We ran r²SCAN on Bᵢ in α-quartz SiO₂ (charge +3, atom: Si with 4 O at 1.56 to 1.74 Å, 2.4 Å from the defect) and found that its net Bader charge on Si in the ground state is 3.20 e and its Δq_Bader(Si) relative to the pristine bulk is -0.03 e.
When a surface Si atom (bonded to H and 2 Si, and to O of the adsorbate; level with the adsorbate-free surface's top heavy atom) beside reacted AlMe2(OiPr) (inserted into a surface Si-Si bond) on Si(100)-(2×1), with one H on each dimer atom (coverage 0.85 per nm²) is calculated with r²SCAN on r²SCAN+rVV10 geometries (remark: other products may be lower), the net Bader charge of the silicon atom in the ground state is 1.17 e and the Q_Bader of Si (final state, incl. core-hole charge) is 0.39 e.
We ran r²SCAN on the (Si(N) + V(N)) complex in β-Si₃N₄ (charge -2, on the N site with 3 Si at 1.73 to 1.74 Å, atom: Si with 4 Si at 2.18 to 2.61 Å and 1 N at 2.81 Å, part of the defect) and found that its net Bader charge on Si in the ground state is 0.90 e and its Δq_Bader(Si) relative to the pristine bulk is -2.18 e.
We ran r²SCAN on r²SCAN+rVV10 geometries on a surface Si atom (bonded to 4 Ni, and to S of the adsorbate; level with the adsorbate-free surface's top heavy atom) beside reacted EtSH (split into C2H5S (on Si) and H (on Si)) on clean NiSi(010) (Pnma setting, b the shortest axis) (adsorbed at an areal density of 0.89/nm²) (remark: the thin slab distorts; the surface is metastable, as it has a lower form; other products may be lower) and found that its net Bader charge of the silicon atom in the ground state is 0.73 e and its Q_Bader of Si (final state, incl. core-hole charge) is -0.09 e.